| crystal | system | functional | remark | three-dimensional diffusion barrier [eV] |
|---|---|---|---|---|
| BAs | Zn interstitial migration, zinc-blende, q = +2 | RPA+ on r²SCAN's orbitals | this method missed its lab check | 1.43 |